| formula | symmetry | method | result | expt. |
|---|---|---|---|---|
| BaYAuTe3 | No. 62 | r2SCAN+rVV10 | Ba 5p electron count per atom (filled states) 6.0; occupied Ba 5p band centre relative to the VBM -13.82 eV; Y 4d electron count per atom (filled states) 1.9; Au 5d electron count per atom (filled states) 9.8; occupied Au 5d band centre relative to the VBM -4.32 eV; Te 5s electron count per atom (filled states) 1.8 | - |
| Ag2SnGeS4 | No. 40 | r2SCAN shifted to the HSE06 gap | long-wavelength limit of the optical refractive index n∞ 2.73; ε∞ 7.46; refractive index at 589 nm 3.04; birefringence Δn at long wavelengths 0.114; birefringence at 589 nm 0.224; energy at which direct absorption first reaches 1 per micrometre 2.39 eV | - |
| cubic perovskite strontium nickelate | - | r2SCAN+U | unscreened free-electron (Drude) plasma energy 3.63 eV; lowest plasmon energy 3.99 eV; width Δ(ħω) of the transparency band above the plasmon 0.00 eV; negative of the ratio of the real to the imaginary part of the permittivity at 633 nm 0.53; absorptance averaged over the solar spectrum in the opaque limit 48 %; light transmittance τv of a 10 nm layer 64 % | - |
| Ta3SiC2 | No. 194 | r²SCAN | plasma frequency 5.11 eV; vF,rms 5.18 ×10⁵ m/s; ρ0λ product 10.8 ×10⁻¹⁶ Ω m²; lowest Drude plasma frequency 4.71 eV; maximum plasma frequency 5.83 eV; electrical resistivity times electron mean free path (ρ·λ) for transport along the best axis 9.36 ×10⁻¹⁶ Ω m² | - |
| CsBi5S8 | No. 12 | r2SCAN+rVV10 | theoretical band gap 1.27 eV | - |
| K3Ac2PuS6 | No. 12 | HSE | theoretical band gap 2.84 eV | - |
| Cu6FeGeSe8 | No. 216 | HSE | theoretical single-spin-channel band gap 1.01 eV | - |
| Rb2ReF7 | No. 15 | r²SCAN | size of the spin moment per rhenium atom with spin-orbit interaction included 0.96 Bohr magnetons | - |
| Ni8Zn36Ga5 | No. 215 | r²SCAN | stiffness matrix element C11 225 GPa; stiffness matrix element C12 59.3 GPa; stiffness matrix element C44 56.3 GPa | - |
| SrRhGa4 | No. 63 | r²SCAN | E_form -0.51 eV per atom | - |
| ThHfCo2H6 | No. 166 | r²SCAN | magnetic moment per atom 0.20 μB/atom | - |
| double perovskite LiLa2TaO6 | - | r²SCAN | mean Bader atomic volume of lithium 3.1 Å³; mean Bader atomic volume of lanthanum 17.9 Å³; mean Bader atomic volume of tantalum 8.7 Å³; mean Bader atomic volume of oxygen 13.6 Å³ | - |
| ZrTaIr2 | Amm2 | r²SCAN | theoretical band gap 0.00 eV | - |
| CrCo2Zn2 | No. 139 | r²SCAN | mean Bader charge on chromium atoms 0.68 e; mean Bader charge on cobalt atoms -0.39 e; mean Bader charge on zinc atoms 0.05 e | - |
| TiFe6Ge6 | P6/mmm | r²SCAN | stiffness matrix element C11 273 GPa; stiffness matrix element C12 78.3 GPa; stiffness matrix element C13 68.6 GPa; stiffness matrix element C33 301 GPa; stiffness matrix element C44 73.3 GPa | - |
| Cr2GaC | R3m | r²SCAN | volume dependence of the magnetic moment, ∂ln m/∂ln V 2.39; bulk modulus 143 GPa | Cr2GaC (MAX 211): bulk modulus 188 GPa (anvil cell compression) |
| Sr2Mg3Ag | No. 166 | r²SCAN | ε″ (interband, 3 eV) 3.3; ε″ (interband, 5 eV) 3.1 | - |
| Ti2Fe2Co2InAl | No. 115 | r²SCAN | N(EF) 0.38 per eV per atom | - |
| Na3VO3Se | No. 161 | r²SCAN | zz component of the Se electric-field-gradient tensor in its principal axis system 12.4 ×10²¹ V/m²; (Vxx − Vyy)/Vzz at the Se site 0.00 | - |
| C8H24Cl2CuN4O8 | No. 2 | r2SCAN+rVV10 | dE_g/dP -12.8 meV/GPa; theoretical band gap volume deformation potential 0.18 eV; theoretical V(∂Eg^dir/∂V) -1.29 eV; bulk modulus 14.4 GPa | - |
| CoNi2Sb6 | No. 162 | r²SCAN | bulk elastic modulus 100 GPa | - |
| Ba2GeAsP | No. 11 | r2SCAN+rVV10 | partial DOS of Ba 5d states at EF per eV and Ba atom 0.23; partial DOS of Ge 4s states at EF per eV and Ge atom 0.077; partial DOS of Ge 4p states at EF per eV and Ge atom 0.37; partial DOS of As 4s states at EF per eV and As atom 0.002; partial DOS of As 4p states at EF per eV and As atom 0.19; partial DOS of P 3p states at EF per eV and P atom 0.32 | - |
| AuInS2 | No. 194 | r²SCAN | mean Bader atomic volume of gold 30.5 Å³; mean Bader atomic volume of indium 15.2 Å³; mean Bader atomic volume of sulfur 24.8 Å³ | - |
| Ta3MoFe2 | No. 123 | r²SCAN | ρλ along the worst axis 37.9 ×10⁻¹⁶ Ω m² | - |